| Formula | Symmetry | Case | Theory | Remark | Result |
|---|---|---|---|---|---|
| Zn4Cu5Ag | P4/mmm | - | vdW-DF2 | doubtful | density of states within about 0.4 eV of the Fermi level 0.270 states/eV per atom |
| InNi2Lu2 | P4/mbm | indium-site magnesium, sublattice concentration 1/6 | r²SCAN | - | density of states within about 0.4 eV of the Fermi level 0.655 states/eV per atom |
| Ni4Au2CuAgPb8 | C2/m | - | r²SCAN | - | density of states within about 0.4 eV of the Fermi level 0.543 states/eV per atom; energy of mixing from Ni2AuAgPb4 and Ni2AuCuPb4 in the P2/m structure 2.458 meV/atom |
| AlMo2W | Fm-3m | - | LDA | - | density of states within about 0.4 eV of the Fermi level 0.853 states/eV per atom |
| Sc4Ir3Ag | P4/mmm | - | LDA | doubtful | density of states within about 0.4 eV of the Fermi level 0.506 states/eV per atom |
| V3Nb2HfN6 | P3m1 | neutral hafnium-site vacancy, 48-site supercell | PBEsol | - | density of states within about 0.4 eV of the Fermi level 0.395 states/eV per atom |
| Ag3ScCa2 | P4/mmm | silver-site palladium (13-fold site), x_Pd = 8.33% | HSE12s | - | density of states within about 0.4 eV of the Fermi level 0.608 states/eV per atom |
| Ti4GeN2 | Cmcm | germanium-site tin, sublattice concentration 1/6 | LDA | - | density of states within about 0.4 eV of the Fermi level 0.511 states/eV per atom |
| MoTiB4 | P6/mmm | - | r²SCAN+SOC | - | density of states within about 0.4 eV of the Fermi level 0.337 states/eV per atom |
| In3CuAu6 | R-3 | gold-site palladium (next to 5 Au, 1 Cu and 5 In), sublattice concentration 1/24 | PBEsol | - | density of states within about 0.4 eV of the Fermi level 0.317 states/eV per atom |
| AmRbCO5 | P63/mmc | americium-site zirconium, x_Zr = 16.7% | HSE06 | doubtful | density of states within about 0.4 eV of the Fermi level 0.015 states/eV per atom |
| AlB2-type VB2 | P6/mmm | vanadium-site tantalum, sublattice concentration 1/8 | r²SCAN | - | density of states within about 0.4 eV of the Fermi level 0.378 states/eV per atom |